{"compound": "Rb2SeCl6", "space_group": "Fm-3m, no. 225", "system": "holes", "method": "HSE06 with spin–orbit coupling", "largest ratio of power factor to scattering time at 300 K [×10¹⁰ W/(m K² s)]": 22, "largest ratio of power factor to scattering time at 600 K [×10¹⁰ W/(m K² s)]": 31, "largest ratio of power factor to scattering time at 900 K [×10¹⁰ W/(m K² s)]": 34}